Calculated properties

Formula, System, Theory, Remark, O K-edge XAS onset shift vs. the same atom in the defect-free structure [eV], Defect-induced shift of the same atom's O K-edge absorption centroid [eV]
amorphous InGaZnO4 (cooled at 270 K/ps), "O atom (neighbours Ga at 1.83 Å (which has 4 O), Ga at 1.87 Å (4 O), In at 2.16 Å (5 O); 2.41 Å from the defect) at an O vacancy (charge +2; the missing O was bonded to 3 In and 1 Ga; nearest metals In at 2.2 Å, In at 2.3 Å, Ga at 2.3 Å, In at 2.7 Å and In at 3.4 Å)", r²SCAN with a full core hole, such values missed their lab check; a learned potential made the glass; the structure isn't a minimum in HSE06, 0.30, -0.14